According to HSE06 ΔSCF on r2SCAN+rVV10 geometries, a Ga atom (in C2H6GaO; bonded to O and C, and to 2 O of the surface) of the adsorbed product of the step O-GaMe2* + N2O → O-GaMe(OMe)* + N2 (earlier: GaMe3 binds at O-H and loses Me as CH4) on hydroxylated β-Ga₂O₃(010) at a terminal OH coverage of 5.8 nm⁻² and a bridging OH coverage of 5.8 nm⁻² (0.73 nm⁻² coverage) (remark: not checked against measurements; the product may have lower forms) has a ΔBE(Ga 2p3/2) relative to Ga bonded to 3 C in GaMe3(g) of 0.00 eV.
At the HSE06 ΔSCF on r2SCAN+rVV10 geometries level, a surface Ga atom (bonded to 3 As, and to Cl of the adsorbate; 0.6 Å below the adsorbate-free surface's top heavy atom) beside intact adsorbed Cl2 on clean (110)-oriented GaAs surface (0.74 nm⁻² coverage) (remark: its lab check passed, but had no case like this; at best metastable, as a reacted form is lower) shows a Ga 2p3/2 relative binding energy (substrate line set to zero) of 0.31 eV.